First-principles data

Compound; Space group; Functional; D(E) averaged from about 0.4 eV below to about 0.4 eV above E_F [states/eV per atom]; DOS spin polarization near E_F [%]; Largest local magnetic moment (spin contribution) [μ_B]
Fe3PtNi3; I4mm; GGA-PBEsol; 1.149; -36.15; 2.697